Computed values

Substitutional Ga on the C site in 4H-silicon carbide (4H polytype, hexagonal (h) C site, neutral, 1 unpaired electron, 1e20 defects/cm³, averaged over directions) was studied in r2SCAN + T-matrix and Boltzmann transport (remark: this method missed its lab check; leaves out scattering by the defect's spin or reorientation; rough, as its electronic state depends on the k-points), where its phonon thermal conductivity at room temperature with the defect's mass mismatch but unchanged force constants equals 206 W/mK and its lattice thermal conductivity κL at room temperature including only the force-constant perturbation of the defect equals 155 W/mK.

Within r2SCAN + T-matrix and Boltzmann transport, a B interstitial defect in indium gallium zinc oxide (No. 160) (ordered model, charge +3, no free-carrier scattering, averaged over directions) (remark: this method missed its lab check on dopants that give free carriers; the defect's scattering is probably a little low; the real, disordered material conducts heat much less well) is found to have a lattice heat conductivity for 1 × 10¹⁷ defects per cubic centimetre at room temperature of 23.9 W/mK, a phonon thermal conductivity at room temperature and a defect density of 1 × 10¹⁸ cm⁻³ of 23.7 W/mK, a kL (300 K, defect conc. 1e19 cm⁻³) of 21.5 W/mK and a lattice contribution to the thermal conductivity at room temperature with 1 × 10²⁰ defects per cm³ of 14.3 W/mK.

Within PBEsol (partly with r2SCAN force constants) + T-matrix and Boltzmann transport, substitutional B on the O site in c-indium oxide (charge +5, B relaxed off the site, like an interstitial beside a vacancy, no free-carrier scattering, 1e20 defects/cm³) (remark: the same calculation in r2SCAN missed its lab check on dopants that give free carriers; the defect's scattering is probably a little low) is found to have a lattice thermal conductivity κL at room temperature including only the force-constant perturbation of the defect of 8.10 W/mK.